Calculated properties

According to LDA, ReMo3Se4Te4 (space group Pm) has an average DOS within approximately ±0.4 eV of the Fermi level of 0.283 states/eV per atom.
According to SOGGA, MoRuCoAl9 (space group R3) has an average DOS within approximately ±0.4 eV of the Fermi level of 0.383 states/eV per atom, a spin polarization near the Fermi level of -34.83 % and a largest atomic spin magnetic moment of 0.953 Bohr magnetons.
According to HSE06, TiRh4Zn2Ge (space group P4/mmm) (P4/mmm order with 67% unlike pairs) has an average DOS within approximately ±0.4 eV of the Fermi level of 0.259 states/eV per atom.
According to SOGGA, NiMnSrGe2 (space group C2) has an average DOS within approximately ±0.4 eV of the Fermi level of 0.725 states/eV per atom, a spin polarization near the Fermi level of -10.90 % and a largest atomic spin magnetic moment of 3.335 Bohr magnetons.
According to AM05, Au7PdCu (space group P-31m) has an average DOS within approximately ±0.4 eV of the Fermi level of 0.360 states/eV per atom.
At the r2SCAN level, VCo3 (space group P63/mmc) (+3% biaxial strain in the (0001) plane, other dimensions held) shows an average DOS within approximately ±0.4 eV of the Fermi level of 0.909 states/eV per atom, an energy relative to the unstrained structure of 37.12 meV/atom and a half-trace of the in-plane stress tensor (compression negative) of 17.35 GPa.
At the HSE06 level, ZrHf4Se8Te2 (space group P3m1) (at 8 GPa) shows an average DOS within approximately ±0.4 eV of the Fermi level of 0.136 states/eV per atom.
According to PBEsol, PtCo2W (space group I4/mmm) (at 5 GPa) has an average DOS within approximately ±0.4 eV of the Fermi level of 1.061 states/eV per atom and a largest atomic spin magnetic moment of 0.617 Bohr magnetons.
According to PBEsol, Ag3TeSe4 (space group Cmmm) (+1% uniaxial strain along [001]) (remark: doubtful) has an average DOS within approximately ±0.4 eV of the Fermi level of 0.432 states/eV per atom.
According to optB88-vdW, Mn3WTe8 (space group R-3m) has an average DOS within approximately ±0.4 eV of the Fermi level of 0.613 states/eV per atom, a spin polarization near the Fermi level of 1.46 % and a largest atomic spin magnetic moment of 3.112 Bohr magnetons.
At the PBEsol level, Hf3ZrSb2As2 (space group P-3m1) (P-3m1 order with 5% unlike pairs) shows an average DOS within approximately ±0.4 eV of the Fermi level of 0.269 states/eV per atom and an energy per atom referenced to the P3m1 atomic arrangement of 1.131 meV/atom.
At the GFN1-xTB (tight binding) level, Ge5Si7C4 (space group Pm) (at 15 GPa) shows an average DOS within approximately ±0.4 eV of the Fermi level of 0.120 states/eV per atom.
According to r2SCAN, Ga7Fe5 (space group I4mm) (on the lattice of Fe5Sn7) has an average DOS within approximately ±0.4 eV of the Fermi level of 0.507 states/eV per atom, a spin polarization near the Fermi level of -27.74 % and a largest atomic spin magnetic moment of 2.940 Bohr magnetons.
At the r2SCAN level, Pb3Ru4Mn (space group I4/mmm) shows an average DOS within approximately ±0.4 eV of the Fermi level of 0.619 states/eV per atom and a largest atomic spin magnetic moment of 4.071 Bohr magnetons.
According to SOGGA11, V2Pb3O7 (space group I4/mmm) has an average DOS within approximately ±0.4 eV of the Fermi level of 0.410 states/eV per atom, a spin polarization near the Fermi level of 20.85 % and a largest atomic spin magnetic moment of 0.418 Bohr magnetons.
According to PBEsol, Au4V (space group C2/m) (+2.4% shear strain between [010] and [100]) has an average DOS within approximately ±0.4 eV of the Fermi level of 0.764 states/eV per atom, an energy relative to the unstrained structure of 2.133 meV/atom and a τ of 1.733 GPa.
At the N12 level, In5Au3Ag3Pt (space group P3m1) shows an average DOS within approximately ±0.4 eV of the Fermi level of 0.390 states/eV per atom.
At the BEEF-vdW level, Al5Ga3N7As (space group R3m) shows an average DOS within approximately ±0.4 eV of the Fermi level of 0.092 states/eV per atom.
At the HSE06 level, TaTi2Mo13 (space group P4/mmm) (remark: doubtful) shows an average DOS within approximately ±0.4 eV of the Fermi level of 0.457 states/eV per atom.
At the LDA level, Ni6Sc4SiGe (space group P-3m1) (+1.6% uniaxial strain along [11-20]) shows an average DOS within approximately ±0.4 eV of the Fermi level of 0.646 states/eV per atom.
At the LAK level, WVS3Se (space group P3m1) shows an average DOS within approximately ±0.4 eV of the Fermi level of 0.188 states/eV per atom, a spin polarization near the Fermi level of -43.12 % and a largest atomic spin magnetic moment of 1.030 Bohr magnetons.
According to HSE06+D3(BJ), NbTi3Se8 (space group P-6m2) has an average DOS within approximately ±0.4 eV of the Fermi level of 0.258 states/eV per atom.
At the r2SCAN level, Mo3ZrHf2N6 (space group P-62m) shows an average DOS within approximately ±0.4 eV of the Fermi level of 0.259 states/eV per atom.
According to PBEsol, Fe2CaB2 (space group I4/mmm) has an average DOS within approximately ±0.4 eV of the Fermi level of 0.717 states/eV per atom, a shear modulus (VRH average) of 62.69 GPa, a polycrystalline Young's modulus (Hill) of 152.5 GPa, a largest normal-mode wavenumber at the simulation cell's Brillouin-zone center of 655.3 cm⁻¹, a largest atomic spin magnetic moment of 0.793 Bohr magnetons and a magnetocrystalline anisotropy K per atom (K > 0 for an easy axis) of 0.006 meV/atom.